Simulation summary

[r²SCAN+rVV10] CaY2S4 (space group Cmmm), (130) surface: surface energy = 0.7 J/m2
[revTPSS] V6IrSi (space group Pm-3): magnetic moment = 0.0 μB/atom